DFT results

| crystal | space group | system | functional | remark | result |
|---|---|---|---|---|---|
| intermetallic WMoGa | I4mm, tetragonal | - | hybrid DFT (HSE06) | - | bulk elastic modulus 227 GPa |
| Mg2InAl3O8 | R-3m | - | DFT (r2SCAN) | - | average volume per atom 10 Å3/atom |
| In3AlPNSb2 | Pm | - | HSE12s | - | average volume per atom 25 Å3/atom |
| CdCaSi2N4 | I-4, tetragonal | - | DFT (r2SCAN) | - | calculated direct gap E_g,dir 3.137 eV |
| Mg2C (dimagnesium carbide) | Fm-3m, cubic | (110) biaxial strain, ε = +2.25% | r2SCAN+D4 | without LO-TO splitting | highest Γ-point phonon frequency 422 cm^-1 |
| Ti2RhSi2 | P4/mbm | - | DFT (r2SCAN) | - | enthalpy of formation -0.9 eV per atom |
| Cs2YbCl4 (cesium ytterbium chloride) | I4/mmm, tetragonal | - | hybrid DFT (HSE06) | - | average volume per atom 37 Å3/atom |
| Sb3AlNAs3 | Cm | - | DFT-PBEsol | - | theoretical density 5.454 g/cm3; average nearest-neighbour interatomic distance 2.350 Å; cell length a 15.40 Å; b lattice parameter 3.860 Å; lattice parameter c 6.463 Å; interaxial angle β in the conventional cell 90.59 degrees |
| intermetallic Y2ZnIn | Fm-3m, cubic | (110) biaxial strain, ε = +1.5% | DFT-PBEsol | - | average volume per atom 24 Å3/atom |
| intermetallic TiAuZnGa | Pmmm, orthorhombic | - | DFT-PBEsol | without LO-TO splitting | highest Γ-point phonon frequency 268 cm^-1 |
| Ga2InAlS4Se2 | P1, triclinic | +2.4% uniaxial deformation along [010], cell otherwise fixed | hybrid DFT (HSE06) | - | frequency of the lowest Γ-point optical mode (negative values denote imaginary frequencies) 46.62 cm^-1 |
| Zn6S3Se2Te | P3m1, trigonal | (0001) biaxial strain, ε = +0.75% | DFT-PBEsol | - | frequency of the lowest Γ-point optical mode (negative values denote imaginary frequencies) 31.21 cm^-1 |
| Cu4Lu4O4SSe3 | P4mm, tetragonal | - | PET-OMAD-S (machine-learned potential) | doubtful: it relaxed to a cell whose proportions differ from the given one's by over 8% | Hill shear modulus 26.92 GPa; E_VRH 72.98 GPa; stiffness matrix element C11 142.3 GPa; stiffness matrix element C12 58.67 GPa; stiffness matrix element C13 60.75 GPa; stiffness matrix element C33 115.7 GPa |
| CsTlTe | P3m1 | - | DFT-PBEsol | - | electron effective mass m* 0.89 mₑ |
| intermetallic BaGa2Sn3 | P6/mmm, hexagonal | - | TM | doubtful: it includes the strain energy of another functional's geometry | enthalpy of formation -0.3 eV per atom |
| ordered Hf0.25Zr0.75N | Pmmm, orthorhombic | - | optPBE-vdW | - | average volume per atom 12 Å3/atom |
| intermetallic ScCdAu4 | F-43m, cubic | - | DFT (r2SCAN) | - | enthalpy of formation -0.3 eV per atom |
| ordered Sn0.1Ge0.9 | R3m, rhombohedral | - | DFT (r2SCAN) | - | cell length a 4.081 Å; lattice parameter c 50.02 Å; theoretical density 5.334 g/cm3; average nearest-neighbour interatomic distance 2.472 Å |
| Sr2SiO4 (strontium orthosilicate) | I4/mmm, tetragonal | - | RS-DDH+SOC | - | calculated direct gap E_g,dir 7.220 eV |
| ZnMoO4 (zinc molybdate) | I41/a, tetragonal | at 12 GPa | DFT (r2SCAN) | - | (V − V_0)/V_0 -10.68 % |
| intermetallic MoRuAu | Fmm2, orthorhombic | - | PBEsol+DMFT | - | calculated band gap 0.0 eV |
| Pt4AgTiCu4 | Pmmm | at 10 GPa | OFR2 | - | calculated band gap 0.0 eV |
| V2Te (vanadium telluride) | P4/nmm, tetragonal | - | DFT (LDA) | - | density of electronic states g(E) within roughly 0.4 eV on either side of the Fermi level 0.808 states/eV per atom |
| intermetallic Pd5Sn | R32, rhombohedral | - | DFT-PBEsol | - | stiffness matrix element C33 290.3 GPa; stiffness matrix element C44 40.06 GPa; intraband plasma frequency ω_p (isotropic average) 4.618 eV; basal-plane Drude plasma energy ħω_p 5.047 eV; intraband plasma energy for polarisation parallel to the c axis 3.608 eV; directionally averaged resistivity–mean free path product 10.83 10⁻¹⁶ Ω m² |
| intermetallic La5Ag | P4/mmm, tetragonal | +3% (110) biaxial strain, out-of-plane dimension fixed | PET-OMat-S (machine-learned potential) | - | ΔE vs. the undeformed cell 10.93 meV per atom; average in-plane stress (tensile positive) 1.620 GPa |
| Au2InGaS4 (gold indium gallium sulfide) | I-4, tetragonal | - | SCAN0 | - | calculated direct gap E_g,dir 1.414 eV |
| As2Sb2S3Se3 | R3m, rhombohedral | - | r2SCAN+D3(BJ) | without LO-TO splitting | highest Γ-point phonon frequency 298 cm^-1 |
| YSc4InN6 (yttrium scandium indium nitride) | P-3m1, trigonal | - | PET-OMAD-S (machine-learned potential) | - | Hill shear modulus 129.3 GPa; E_VRH 316.5 GPa; stiffness matrix element C11 379.8 GPa; stiffness matrix element C12 104.0 GPa; stiffness matrix element C13 94.11 GPa; stiffness matrix element C33 373.7 GPa |
| intermetallic AgCu3Ga2 | P3m1, trigonal | - | PET-OMat-S (machine-learned potential) | - | stiffness matrix element C44 21.17 GPa; VRH Poisson's ratio 0.399; polycrystalline longitudinal sound velocity 3.878 km/s; polycrystalline transverse sound velocity 1.593 km/s; Debye temperature (elastic) 220.1 K |
| ordered Hf0.5Ti0.5Au | P4mm, tetragonal | at 2.5 GPa | r2SCAN+SOC | - | average volume per atom 18 Å3/atom |
| TaMoRhPt | Pmmm | - | DFT-PBEsol | - | frequency of the lowest Γ-point optical mode (negative values denote imaginary frequencies) 122.2 cm^-1 |
| AlGa2BP4 | R3m, rhombohedral | (11-20) biaxial strain, ε = -0.75% | PET-OMat-S (machine-learned potential) | - | average volume per atom 18 Å3/atom |